Calculated properties

Si_Al–Zr_Al in alpha-aluminum(III) oxide (charge +1, spin 1/2, about C1 symmetry, nucleus: O with 3 Al at 1.84 to 1.93 Å and 1 Zr at 2.09 Å, 2.09 Å from the atom with the most spin) was studied in r2SCAN on HSE06 geometries (remark: this charge is never the stable one; in a test radical the isotropic part was over 25% off the all-electron value), where its isotropic part of the ¹⁷O hyperfine tensor equals -6.60 MHz and its uniaxial hyperfine constant b of the oxygen-17 nucleus (A∥ = a + 2b) equals -4.74 MHz. Within GGA-PBEsol, the band of the antisymmetric deformation of CH3 bonded to three Ru (the higher in wavenumber of 2 such; one mode per cell) at the reacting site after the step AlMe3 → AlMe2* + Me* on Ru(0001)-(2×2)-O (hcp hollow, 1/4 ML) (lateral cell size 1.0 nm²) (remark: such values missed their lab check in r2SCAN+rVV10; the product may have lower forms) is found to have a vibrational frequency in the harmonic approximation of 1365 cm-1. the dissociation of adsorbed HCOOH to adsorbed HCO and OH on the Ir(111) surface with PF₃ preadsorbed at a coverage of 2.9 nm⁻² (simulation cell of 1.03 nm² in the surface plane) was studied in harmonic transition-state theory on r2SCAN+rVV10//rev-vdW-DF2 (remark: the same calculation in rev-vdW-DF2 missed its lab check on clean surfaces' barriers), where its log10(kf/s⁻¹) at 200 °C equals 8.3, its log10(kf/s⁻¹) at 300 °C equals 8.9, its log10(kf/s⁻¹) at 400 °C equals 9.3 and its log10 of the reverse rate coefficient in s⁻¹ per surface site at 300 °C, for unit coverages of the reacting species equals 9.3. Within r²SCAN, substitutional Cu on the Ta site in amorphous Ta₄N₅ (mean across local environments, one per site) (remark: not checked against measurements; a learned potential made the glass; some hops differ from the host atom's; only 1 site gave a value; sites were chosen for an easy hop of the host's atom) is found to have a binding energy with an adjacent tantalum vacancy, positive when binding is favorable of -0.84 eV. SiGe etching by aqueous HF₂⁻ plus NH₄⁺ (cluster GeH₃-SiH₃, Ge-Si bond broken) (1 M pre-complexed etchant, +3 explicit H2O, direct reaction, no adduct formed) was studied in ωB97M-V/SMD//B3LYP-D4 (remark: this method missed its lab check; ωB97M-V's barriers for Ge and SiGe are far above those from measured etch rates), where its free energy of activation ΔG_act (25 °C, max. rise from reactants or any prior minimum) equals 161.5 kJ/mol and its log10 of the pseudo-first-order Eyring rate constant per bond in s⁻¹ at 25 °C and 1 mol/L preassociated etchant equals -15.5. An O atom (bonded to 3 In; 3.10 Å from the defect) at an O vacancy holding one H (charge +1; as H on metal; the missing O was bonded to 4 In; nearest metals In at 2.1 Å, In at 2.3 Å, In at 2.5 Å, In at 2.6 Å and Ga at 3.3 Å) in amorphous indium gallium zinc oxide with an atomic ratio of In:Ga:Zn = 4:1:1 was studied in HSE06 on r2SCAN geometries (remark: such values missed their lab check; a learned potential made the glass), where its C_Q(¹⁷O) equals 6.42 MHz. Within PBEsol on HSE06 geometries, Mn on Ga's site next to a vacancy of N in wurtzite GaN in P63mc (charge +1, spin 2, about Cs symmetry, nucleus: Ga with 4 N at 1.94 to 1.98 Å, 3.19 Å from the atom with the most spin, mean of 2 alike) is found to have a nuclear quadrupole coupling constant (NQCC) of gallium-69 of 9.28 MHz and a ∫(ρ↑ − ρ↓) dV over the atom's Voronoi cell of 0.012 electrons. Within HSE06 + a hydrogenic model with r2SCAN's band mass, Li_Pb in rocksalt lead monoselenide in Fm3̄m, no. 225 (remark: spin-orbit coupling matters here, and is left out; this method missed its lab check) is found to have a (-1/0) charge transition level above the VBM of 0.00 eV and a (-1/0) charge transition level below the CBM of 0.72 eV. A Ga atom (bonded to 4 O; 3.80 Å from the defect) at an O vacancy (charge 0; the missing O was bonded to 2 Ga; nearest metals Ga at 1.4 Å, Ga at 1.6 Å, Ga at 2.7 Å, Ga at 3.6 Å and Ga at 3.6 Å) in amorphous Ga2O3 was studied in r²SCAN (remark: such values missed their lab check; a learned potential made the glass), where its ⁷¹Ga QCC (C_Q) equals -18.9 MHz and its ηQ equals 0.54. Within one-shot HSE06 on r2SCAN+rVV10 orbitals and geometries, a free-standing (101) film of 6 cation layers cut from tetragonal (P42/nmc) ZrO2 (indexed on a 3.6 × 3.6 × 5.2 Å cell, bare, doped with 2 Nd for Zr and 1 O vacancy per 45 Å² cell, dopants in the middle layers) (remark: not checked against measurements; the doped film is only metastable; includes a rearrangement of a face) is found to have an energy of solution of Nd from hexagonal Nd₂O₃, releasing monoclinic ZrO₂ of -0.182 eV per Nd. The reaction Na-O + H2 → Na-H + H-O of one molecule with one Na-O bond in amorphous Na2Si2O5 (at one 2.23 Å bond picked as typical, with the attacked Na bonded to 5 O, and the leaving O to 1 Si and 3 Na at angles of 97°, 97° and 134° to the bond) was studied in PBE0-D3(BJ) on r2SCAN+rVV10 geometries (remark: a learned potential made the glass), where its theoretical band gap Eg at Γ of the pristine host (no molecule present) equals 6.20 eV and its theoretical Γ-point electronic gap of the cell in the initial state (molecule in place, not yet reacted) equals 6.29 eV. The reaction Si-C + CH3OH → Si-OCH3 + H-C of one molecule with one Si-C bond in a-SiOCN (11 at.% H, Si₄₀O₄₀N₁₈C₁₀H₁₄ supercell) (at one 1.86 Å bond picked as typical, with the attacked Si bonded to 2 O, 1 N and 1 C, and the leaving C to 2 H and 2 Si at angles of 109°, 110° and 112° to the bond, in the product) was studied in r2SCAN+rVV10 (remark: the glass is a bond-switching model; other bonds change too), where its interatomic distance from the attacked Si center to the leaving-group C equals 3.01 Å, its d(Si–O) between the attacked atom and the O from the molecule equals 1.73 Å, its distance between the O of the molecule and the transferred H equals 2.46 Å and its d(C_leaving–H_transferred) equals 1.09 Å. Within r2SCAN on r2SCAN+rVV10 geometries, a C atom (bonded to O and Cr, and to O of the surface) of intact adsorbed Cr(CO)6 on hydroxylated monoclinic HfO2(-111), with 2.3 terminal OH and 2.3 bridging OH per nm² (coverage 0.76 per nm²) (remark: a bond of the surface opens; less sure, as electrons probably drifted into a level that the hole pulls down) is found to have a C Bader charge (core-hole state, incl. hole charge) of 0.41 e and a Bader electrons gained by the adsorbate upon core-hole creation (overestimates the charge transfer) of 0.82. Within HSE, the Zr_Si substitutional defect near the interface of Hf₀.₅Zr₀.₅O₂(100) in its orthorhombic phase on amorphous SiO₂ (1.1 Å from interface 1 in a-SiO₂, coordinated by 4 O) (remark: one site in one model; this method missed its lab check) is found to have an isotropic 17O hyperfine parameter at the most spin-polarized atom in charge state +1 of -47.3 MHz. Within HSE, interstitial O near the interface of SiO₂ on Si₀.₅Ge₀.₅(001) strained to Si (7.0 Å into the Si0.5Ge0.5 from interface 2, bonded to 2 Si at charge 0) (remark: one site in one model) is found to have a total spin magnetization in charge state 0 of 0.00 μB, a distance from the O atom to its nearest bonded neighbor, Si, in the 0 charge state of 1.616 Å and an IAO atomic charge of O for the defect in charge state 0 of -0.91 e. Within optB88-vdW//rev-vdW-DF2, the reaction SiHI* → SiH* + I* on Co/Si-terminated CoSi2(110) (remark: not checked against measurements) is found to have a ΔrE for separately adsorbed species of -0.53 eV.